Simulation summary

Formula & Space group & Case & Method & Result \\
\hline
Ca$_{2}$Y$_{3}$Ge$_{3}$ & P6$_{3}$/mcm & - & r2SCAN & formation energy -0.8 eV per atom \\
Cs$_{2}$K$_{4}$HgS$_{3}$ & R3m & - & PBE with spin-orbit coupling & spin splitting at the valence edge in PBE 24 meV; spin splitting at the conduction edge in PBE 327 meV; valley splitting of the valence edge in PBE 24 meV \\
Sc$_{4}$Sn$_{3}$ & I$\bar{4}$3d & - & r2SCAN & volume 24 Å³ per atom \\
CsKTeS$_{2}$ & Cmc2$_{1}$ & - & r2SCAN+rVV10 & hydrostatic piezoelectric coefficient 12.8 pC/N; least principal strain coefficient in a field along the polar axis -8.1 pC/N; largest piezoelectric shear coefficient 19.3 pC/N; largest coupling of a shear thickness vibration 5.6 % \\
Tl$_{2}$PdCl$_{4}$ & P4/mmm & - & HSE06 & calculated least direct gap 2.70 eV \\
LiBaP & P63/mmc & - & r2SCAN & electronic permittivity 7.46 \\
KTa(BO$_{3}$)$_{2}$ & R$\bar{3}$ & temperature: 300 & r2SCAN & lattice thermal conductivity in its best direction at 300 K by the Boltzmann equation in r2SCAN 4.28 W/(m K); lattice thermal conductivity in r2SCAN at 300 K in the worst direction 1.02 W/(m K); ratio of the lattice thermal conductivity in r2SCAN at 300 K in the best direction to that in the worst 4.2; mean lattice thermal conductivity with one isotope of each element at 300 K by the Boltzmann equation in r2SCAN 3.23 W/(m K); mean width of the phonons, as a share of their frequency, in r2SCAN at 300 K 3.2 %; share of the lattice thermal conductivity that is tunnelling between modes at 300 K by the Boltzmann equation in r2SCAN 8 % \\
LiBO2 & I-42d & - & r2SCAN & hole mass in the heaviest direction 2.015 mₑ; holes' distance to the next band at their edge 0.28 eV \\
Ca$_{3}$Hg$_{4}$Po & R$\bar{3}$m & - & PBEsol & calculated band gap 0.0 eV \\
CsTa2O5(OH) & Cc & - & HSE06 & calculated band gap 5.3 eV \\
CsAuSe3 & C2/c & - & r2SCAN+rVV10 & magnetic moment 0.0 μB per atom \\
Ba$_{2}$VN$_{3}$ & P$\bar{1}$ & - & r2SCAN+rVV10 & magnetic moment 0.0 μB per atom \\